Q: What does r²SCAN+D3(BJ) give for a tellurium-on-selenium substitution (Te(Se)) (site 2 of 3) in hafnium triselenide (space group P2_1/m, monoclinic) (1-in-24 replacement)?
A: The unit cell dimension a is 5.406 Å, the b-axis lattice constant is 3.734 Å, the c lattice constant is 9.521 Å, the mean dopant–nearest-neighbour distance is 2.549 Å and the relative change in mean atomic volume is 1.051 %.

Task: estimate the DFT (r2SCAN) result for AlIn5As6 (space group P-1, triclinic).
Answer: unit cell dimension a 3.956 Å, b-axis lattice constant 7.980 Å and c lattice constant 8.896 Å

Q: What does DFT (r2SCAN) give for Pd2Te3 (space group R-3m, rhombohedral)?
A: The unit cell dimension a is 4.013 Å and the c lattice constant is 25.33 Å.

Task: estimate the hybrid DFT (HSE06) result for an arsenic-on-sulfur substitution (As(S)) (site 2 of 2) in a sheet of ZrS2I2 (1-in-12 replacement).
Answer: unit cell dimension a 7.358 Å, b-axis lattice constant 12.55 Å, thickness excluding van der Waals radii 3.982 Å, mean dopant–nearest-neighbour distance 2.193 Å and areal strain based on area per atom 0.974 %